Computed values

PBEsol gives a Hg_Ga center in La3Co7Ga2 [C2/m, #12] (site fraction 1/6) a unit cell dimension a of 9.011 Å, a lattice parameter b of 5.203 Å, a c-axis lattice parameter of 8.357 Å, an average nearest-neighbor distance at the 6-coordinate dopant site of 2.568 Å and a per-atom volume change ΔV/V0 of 1.300 %.

r2SCAN predicts that CuCd2GaS4 [Cm] has a unit cell dimension a of 14.67 Å, a lattice parameter b of 3.923 Å and a c-axis lattice parameter of 6.802 Å.

r2SCAN gives Sr3Al2Sn4 [C2/m, #12] a unit cell dimension a of 13.21 Å, a lattice parameter b of 4.520 Å, a c-axis lattice parameter of 9.515 Å, a calculated density of 4.915 g cm⁻³, an average nearest-neighbor distance ⟨dNN⟩ of 2.961 Å and a conventional unit-cell parameter β of 109.7 °.

r2SCAN gives tantalum hemicarbide (Ta2C) [P-31m, #162] a unit cell dimension a of 5.405 Å, a c-axis lattice parameter of 4.906 Å, a calculated density of 15.01 g cm⁻³, an average nearest-neighbor distance ⟨dNN⟩ of 2.179 Å and a minimum nearest-neighbour distance of 2.177 Å. As measured, Ta2C (phase not stated) has a density of 15.1 g/cm³ (298 K, specific gravity relative to water).

r2SCAN predicts that ScAg3Zn2 [P63/mmc] has a unit cell dimension a of 4.507 Å and a c-axis lattice parameter of 11.72 Å.

r2SCAN gives a Li_Mg center in MgPt5As [P4/mmm, #123] (site fraction 1/4) a unit cell dimension a of 3.934 Å, a c-axis lattice parameter of 7.139 Å, an average nearest-neighbor distance at the 12-coordinate dopant site of 2.774 Å and a per-atom volume change ΔV/V0 of -0.595 %.

r2SCAN+rVV10 predicts that MnFeBr4 [R-3m, #166] has a unit cell dimension a of 3.769 Å and a c-axis lattice parameter of 37.48 Å.

r2SCAN gives Al substituting for Sn (site 1 of 4) in SnSiGe2 [P3m1] (1 in 12) a unit cell dimension a of 4.087 Å, a c-axis lattice parameter of 27.25 Å, an average nearest-neighbor distance at the 4-coordinate dopant site of 2.451 Å and a per-atom volume change ΔV/V0 of -1.039 %.

r2SCAN gives IrCuAl6 [P4/mmm, #123] a unit cell dimension a of 3.849 Å and a c-axis lattice parameter of 7.825 Å.

r2SCAN predicts that SnSi3C [Cm] has a unit cell dimension a of 13.08 Å, a lattice parameter b of 3.229 Å, a c-axis lattice parameter of 9.804 Å, a calculated density of 4.046 g cm⁻³, an average nearest-neighbor distance ⟨dNN⟩ of 2.114 Å and a conventional unit-cell parameter β of 121.5 °.

r2SCAN gives Zr substituting for Hf in HfPd4Al3 [R-3m] (1 in 4) a unit cell dimension a of 4.410 Å, a c-axis lattice parameter of 21.85 Å, an average nearest-neighbor distance at the 14-coordinate dopant site of 2.940 Å and a per-atom volume change ΔV/V0 of 0.262 %.

r2SCAN predicts that a Mn_W center in BaW2O6 [C2/m, #12] (site fraction 1/8) has a unit cell dimension a of 5.243 Å, a lattice parameter b of 9.068 Å, a c-axis lattice parameter of 5.757 Å, an average nearest-neighbor distance at the 6-coordinate dopant site of 2.165 Å and a per-atom volume change ΔV/V0 of 0.385 %.

r2SCAN gives Mn substituting for V (site 1 of 2) in V4GaSiN2 [P-6m2] (1 in 16) (remark: doubtful) a unit cell dimension a of 2.897 Å, a c-axis lattice parameter of 12.50 Å, an average nearest-neighbor distance at the 3-coordinate dopant site of 2.064 Å and a per-atom volume change ΔV/V0 of 0.637 %.

r2SCAN gives Se substituting for S (next to 1 Ga and 3 Rh) in Rh5GaS8 [F222] (1 in 16) a unit cell dimension a of 9.456 Å, a lattice parameter b of 10.13 Å, a c-axis lattice parameter of 10.13 Å, an average nearest-neighbor distance at the 4-coordinate dopant site of 2.462 Å and a per-atom volume change ΔV/V0 of 0.930 %.

r2SCAN+D3(BJ) gives Ta5CdS12 [P-62m, #189] (closely spaced impurity pair) a unit cell dimension a of 5.857 Å, a c-axis lattice parameter of 23.89 Å and a shortest Cd–Cd distance of 3.382 Å.

r2SCAN gives In3Ga5P5As3 [Pmm2, #25] a unit cell dimension a of 4.016 Å, a lattice parameter b of 4.022 Å and a c-axis lattice parameter of 22.93 Å.

r2SCAN gives an In_Ge center in pyroxene CaZnGe2O6 (site fraction 1/8) a unit cell dimension a of 10.29 Å, a lattice parameter b of 8.968 Å, a c-axis lattice parameter of 5.452 Å, an average nearest-neighbor distance at the 4-coordinate dopant site of 2.036 Å and a per-atom volume change ΔV/V0 of 1.738 %.

PBEsol gives a (11-20) surface slab of ZrTa2WC4 (≈8-Å-thick layer) a unit cell dimension a of 5.468 Å, a lattice parameter b of 10.47 Å, an average nearest-neighbor distance ⟨dNN⟩ of 2.118 Å and a thickness t measured between outermost atomic centres of 6.395 Å.

PBEsol predicts that Pt3Pd3Ge2Si [P3, #143] has a unit cell dimension a of 6.511 Å and a c-axis lattice parameter of 3.632 Å.

r2SCAN gives Pd8Ag [C2/m, #12] a unit cell dimension a of 9.213 Å, a lattice parameter b of 8.329 Å, a c-axis lattice parameter of 3.945 Å, a calculated density of 11.64 g cm⁻³, an average nearest-neighbor distance ⟨dNN⟩ of 2.769 Å and a mean Ag–neighbor distance (12 nearest neighbors) of 2.786 Å.

HSE06 gives disodium disulfate (Na2S2O7) [P-1, #2] a unit cell dimension a of 6.809 Å, a lattice parameter b of 6.928 Å and a c-axis lattice parameter of 6.958 Å.

r2SCAN predicts that an Os_Fe center in Hf4FePt [P4/mcc, #124] (site fraction 1/4) has a unit cell dimension a of 6.402 Å, a c-axis lattice parameter of 5.639 Å, an average nearest-neighbor distance at the 10-coordinate dopant site of 2.740 Å and a per-atom volume change ΔV/V0 of 1.429 %.

r2SCAN predicts that an As_O center (site 2 of 2) in Ag4TeO4S [P2_13, #198] (site fraction 1/16) has a unit cell dimension a of 8.820 Å, a mean distance between the dopant and the closest atom of 2.289 Å and a per-atom volume change ΔV/V0 of 2.638 %.

r2SCAN gives a Cu_Ge center (4-fold site) in Sr2Ir4InGe3 [C222, #21] (site fraction 1/9) a unit cell dimension a of 6.031 Å, a lattice parameter b of 6.024 Å, a c-axis lattice parameter of 10.68 Å, an average nearest-neighbor distance at the 4-coordinate dopant site of 2.793 Å and a per-atom volume change ΔV/V0 of -0.444 %.

r2SCAN predicts that IrCo4Ni2 [R3m] has a unit cell dimension a of 2.549 Å, a c-axis lattice parameter of 42.70 Å, a calculated density of 11.31 g cm⁻³, an average nearest-neighbor distance ⟨dNN⟩ of 2.472 Å and a minimum nearest-neighbour distance of 2.446 Å.

r2SCAN predicts that Cu3Sn [P6_3/mmc, #194] has a unit cell dimension a of 5.520 Å and a c-axis lattice parameter of 4.259 Å.

r2SCAN predicts that SrGa2Al [Pnma, #62] has a unit cell dimension a of 7.585 Å, a lattice parameter b of 4.188 Å and a c-axis lattice parameter of 11.49 Å.

r2SCAN+rVV10 gives Mn substituting for Hf in 1T-HfSe2 [P-3m1] (1 in 9) a unit cell dimension a of 3.728 Å, a c-axis lattice parameter of 6.211 Å, an average nearest-neighbor distance at the 6-coordinate dopant site of 2.541 Å and a per-atom volume change ΔV/V0 of -1.234 %.

PBEsol gives FeCo5 [P4/mmm, #123] a unit cell dimension a of 2.455 Å, a c-axis lattice parameter of 10.51 Å, a calculated density of 9.190 g cm⁻³, an average nearest-neighbor distance ⟨dNN⟩ of 2.438 Å and a minimum nearest-neighbour distance of 2.430 Å.

r2SCAN gives a Hf_Sc center (site 2 of 5) in scandium(III) telluride (Sc2Te3) [P-1, #2] (site fraction 1/16) a unit cell dimension a of 7.156 Å, a lattice parameter b of 7.164 Å, a c-axis lattice parameter of 13.80 Å, an average nearest-neighbor distance at the 6-coordinate dopant site of 2.895 Å and a per-atom volume change ΔV/V0 of -0.738 %.

r2SCAN predicts that an Ag_Cd center (site 2 of 2) in CdZn2S3 [Cm, #8] (site fraction 1/6) has a unit cell dimension a of 14.58 Å, a lattice parameter b of 3.874 Å, a c-axis lattice parameter of 9.408 Å, an average nearest-neighbor distance at the 4-coordinate dopant site of 2.476 Å and a per-atom volume change ΔV/V0 of -0.676 %.

r2SCAN+D3(BJ) predicts that NbMo2S2Se4 [Cm] has a unit cell dimension a of 12.73 Å, a lattice parameter b of 3.319 Å, a c-axis lattice parameter of 9.869 Å, a calculated density of 6.134 g cm⁻³, an average nearest-neighbor distance ⟨dNN⟩ of 2.476 Å and a conventional unit-cell parameter β of 120.3 °.